When tetragonal Na7InS3 (space group I4/mmm) is calculated with r²SCAN+rVV10, the volume is 23 Å³ per atom.